Within DD-PBE0 on HSE06 geometries, interstitial boron in 4H-carborundum (4H polytype, charge 0, spin 1/2, about Cs symmetry, nucleus: C with 1 B at 1.39 Å and 2 Si at 1.77 Å, with the most spin) (remark: this charge is never the stable one) is found to have an isotropic HFCC for ¹³C of 54.7 MHz, an anisotropic ¹³C HFC A_aniso (A∥ = A_iso + 2A_aniso) of 42.3 MHz and a net unpaired spin inside the atomic Voronoi polyhedron of 0.434 electrons.